Calculated properties

Formula; Space group; Method; Result
copper(II) iodate; #11; r2SCAN+rVV10; Cu atomic magnetic moment μ(Cu) 0.69 μB
Mg2FeF6; #136; r2SCAN+U; Fe atomic magnetic moment μ(Fe) 3.48 μB
Ba5Y8Co4O21; #87; r2SCAN+U; Co atomic magnetic moment μ(Co) 2.50 μB
K2FePuO6; Fm-3m; r2SCAN+U; "Fe atomic magnetic moment μ(Fe) 3.90 μB; Pu atomic magnetic moment μ(Pu) 1.61 μB"
FeNi14As; #123; DFT-r2SCAN; "Fe atomic magnetic moment μ(Fe) 3.15 μB; As atomic magnetic moment μ(As) 0.04 μB"
CsZn2MnI8; #148; r2SCAN+U+rVV10; Mn atomic magnetic moment μ(Mn) 4.56 μB
PbGaPuO5; C2/c; r2SCAN+U; Pu atomic magnetic moment μ(Pu) 2.77 μB
Ag2PbCuBr6; #1; r2SCAN+rVV10; Cu atomic magnetic moment μ(Cu) 0.42 μB
La3CeCu2O8; P4mm; r2SCAN+U; Ce atomic magnetic moment μ(Ce) 0.37 μB
Cs2PuO2Cl4; C2/m; r2SCAN+rVV10; "Pu atomic magnetic moment μ(Pu) 1.63 μB; O atomic magnetic moment μ(O) -0.10 μB"
Eu2SAt2; #166; r2SCAN+rVV10; "Eu atomic magnetic moment μ(Eu) 6.85 μB; S atomic magnetic moment μ(S) -0.07 μB; At atomic magnetic moment μ(At) -0.04 μB"
Ti8Ta2Nb; #12; DFT-r2SCAN; "Ta atomic magnetic moment μ(Ta) 0.05 μB; Nb atomic magnetic moment μ(Nb) 0.41 μB"
Zr2CuGa3; #194; DFT-r2SCAN; Zr atomic magnetic moment μ(Zr) 0.41 μB
C16H14CuI2N2O5; #2; r2SCAN+rVV10; Cu atomic magnetic moment μ(Cu) 0.67 μB
Li3Ce3USe8; R-3m; r2SCAN+rVV10; "Ce atomic magnetic moment μ(Ce) 1.00 μB; U atomic magnetic moment μ(U) 1.98 μB"
VWSe2S2; #187; r2SCAN+rVV10; "V atomic magnetic moment μ(V) 0.99 μB; Se atomic magnetic moment μ(Se) -0.08 μB"